DFT results

Within r²SCAN-L, Co2Al2Sn (P-3m1, #164) is found to have a density of states within about 0.2 eV of the Fermi energy of 0.707 states/eV per atom.